Calculated properties

Within r2SCAN with HSE06 band edges, a Sr vacancy defect in BaSr2AlO4F (#140) (remark: further charges may be stable) is found to have a charge-state transition level (-2/-1) referenced to the VBM of 1.62 eV and a charge-state transition level (-2/-1) under the CBM of 4.49 eV.

A N-for-Se substitution in Cu2CdGeTe2Se2 (#5) was studied in r2SCAN+rVV10 with HSE06 band edges, where its charge-state transition level (-1/0) referenced to the VBM equals 0.04 eV and its charge-state transition level (-1/0) under the CBM equals 0.75 eV.

Within HSE06 hybrid DFT, a K-for-Ba substitution in Ba3SrSb2O9 (#2) (Wyckoff 2i, at 0.36 0.68 0.6 in direct coordinates) (remark: further charges may be stable) is found to have a charge-state transition level (0/+1) referenced to the VBM of 0.48 eV, a charge-state transition level (0/+1) under the CBM of 4.64 eV, a charge-state transition level (-1/0) referenced to the VBM of 0.73 eV and a charge-state transition level (-1/0) under the CBM of 4.40 eV.

Within HSE06 hybrid DFT, Si on Al's site in Cu2InAlSe4 (I-4) is found to have a charge-state transition level (0/+1) referenced to the VBM of 1.45 eV and a charge-state transition level (0/+1) under the CBM of 0.01 eV.

Within r2SCAN meta-GGA, a complex of a N-for-O substitution and an Y-for-Ge substitution in alpha-quartz germanium dioxide (remark: N_O–Y_Ge can rearrange into a lower defect; the host may rearrange around N_O–Y_Ge(+1)) is found to have a charge-state transition level (0/+1) referenced to the VBM of 2.01 eV.

Within HSE06 hybrid DFT, a K-for-Ba substitution in Ba2CaBi2 (#36) (4a site at (0, 0.04, 0)) is found to have a charge-state transition level (-1/0) referenced to the VBM of 0.04 eV and a charge-state transition level (-1/0) under the CBM of 1.32 eV.

A H interstitial defect in calcium carbide (#139) was studied in r2SCAN with HSE06 band edges, where its charge-state transition level (0/+1) referenced to the VBM equals 2.54 eV and its charge-state transition level (0/+1) under the CBM equals 0.07 eV.

O vacancy in cubic Sc2O3 (Ia-3) was studied in r2SCAN with HSE06 band edges, where its charge-state transition level (-2/-1) referenced to the VBM equals 5.55 eV and its charge-state transition level (-2/-1) under the CBM equals 0.14 eV.